DFT results

According to DFT (PBEsol), the Mo impurity in the coherent twin boundary (Σ3 [1-10](111) symmetric tilt) of FCC Cu (boundary loaded with 1.51 solute atoms per nm²) (remark: the same calculation in r2SCAN missed its lab check; the solute's site lies off the boundary plane) has an impurity segregation energy at its preferred segregation site, relative to its preferred site in bulk copper (negative if bound) of -0.02 eV.